DFT results

PET-OMat-S (machine-learned potential) predicts that a sheet of VReSeS3 has an alloy formation energy referenced to the corresponding VReS₄ and VReSe₄ sheets of 2.223 meV atom⁻¹.